| crystal | symmetry | measured | functional | result |
|---|---|---|---|---|
| quartz (silica) | No. 154 | band gap 8.9 eV (α-quartz) | HSEsol | calculated width of the largest electronic gap close to E_F 7.595 eV; calculated E_LUMO − E_HOMO 7.595 eV |
| ZrTi3Si8 | C222 | - | DFT (PBEsol) | density of states N(E) averaged over approximately E_F ± 0.4 eV 0.347 states/eV per atom |